## SnCu4Ni (F-43m)
DFT-PBEsol results
wavenumber of the lowest-lying optical phonon at the Brillouin zone centre (negative if imaginary): 27.92 cm^-1

## ZnHg3Te4 (Pm)
DFT-PBEsol results
wavenumber of the lowest-lying optical phonon at the Brillouin zone centre (negative if imaginary): 16.01 cm^-1

## Cd3S2Se (Imm2)
DFT-PBEsol results
wavenumber of the lowest-lying optical phonon at the Brillouin zone centre (negative if imaginary): 44.57 cm^-1
directionally averaged lattice thermal conductivity κ_L at room temperature: 9.514 W/(m·K)
mean κ_lat of the monoisotopic crystal at room temperature: 9.811 W/(m·K)

## Bi2Li5Cs (P3m1)
DFT-r2SCAN results
wavenumber of the lowest-lying optical phonon at the Brillouin zone centre (negative if imaginary): 22.93 cm^-1

## SnPd2Ag2Sb (P4mm)
DFT-HSE06 results
wavenumber of the lowest-lying optical phonon at the Brillouin zone centre (negative if imaginary): 49.01 cm^-1

## Ag7In (Fm-3m)
DFT-PBEsol results
wavenumber of the lowest-lying optical phonon at the Brillouin zone centre (negative if imaginary): 69.94 cm^-1
λ_e-ph: 0.184
electron mean free path (EMFP) at room temperature: 29.47 nm

## Sn3InAu4 (Pmm2), in the unit cell of Au4AgSn3
DFT-HSE06 results
wavenumber of the lowest-lying optical phonon at the Brillouin zone centre (negative if imaginary): 30.41 cm^-1

## Pd2Au2Sn (I4/mmm)
DFT-PBEsol results
wavenumber of the lowest-lying optical phonon at the Brillouin zone centre (negative if imaginary): 76.21 cm^-1